Computed values

hcp Hf (P63/mmc) | AM05 | unit-cell parameter a 3.159 Å | c lattice constant 4.999 Å [measured: a = 3.195 Å]
theta-Al2Cu (I4/mcm, No. 140) | revPBE | unit-cell parameter a 6.088 Å | c lattice constant 4.911 Å [measured: a = 6.07, c = 4.87 Å (θ)]